When Pd2AgSn (P4/mmm) (on the lattice of Au2AgSn) is calculated with PBEsol (remark: doubtful), the mean Fermi velocity is 6.840 10⁵ m/s.
We ran HSE06 on TiTaWRh (F-43m) and found that its mean Fermi velocity is 3.544 10⁵ m/s.